DFT (r2SCAN) predicts that AgAlS<sub>2</sub> (space group P3m1, No. 156) has a mass per unit volume of 4.50 g/cm3, a formation energy with respect to competing phases of 74 meV/atom and a cohesive energy (E<sub>coh</sub>) of 3.93 eV per atom. In the lab, AgAlS2 (chalcopyrite, I-42d) shows a density of 3.94 g/cm³.
DFT (r2SCAN) predicts that InAlN<sub>2</sub> (space group Pna2<sub>1</sub>, No. 33) has a mass per unit volume of 5.54 g/cm3, a formation energy with respect to competing phases of 14 meV/atom and a cohesive energy (E<sub>coh</sub>) of 4.74 eV per atom.